thallium cerium fluoride Tl3CeF6 (space group Fm-3m), pressurized to 2 GPa; PBEsol; V/N: 21 Å3/atom
Al4HfZrC5 (space group R3m); SevenNet-0 (machine-learned potential); B$_0$: 170 GPa
InGaAl4N6 (space group Cm), +0.8% biaxial strain in the (100) plane; PBEsol; electron band mass: 0.25 m₀
trigonal TiMoSSe$_3$ (space group P3m1); MACE-MPA-0 (machine-learned potential) (remark: doubtful: it includes the strain energy of another functional's geometry); heat of formation: -0.8 eV atom⁻¹
tetragonal ordered SrTi$_{0.5}$Zr$_{0.5}$O$_3$ (space group I4/m); PBEsol (remark: doubtful); electron band mass: 0.76 m₀
rhombohedral Zr$_3$NbC$_4$ (space group R$\bar{3}$m); PBE; electronic density of states near the Fermi level (within about 0.2 eV): 0.271 states/eV per atom
cubic Cr$_3$Ni$_{20}$B$_6$ (space group Fm$\bar{3}$m); PBE; heat of formation: -0.2 eV atom⁻¹
monoclinic In$_{10}$GaPb (space group C2); PET-OMAD-S (machine-learned potential); B$_0$: 41 GPa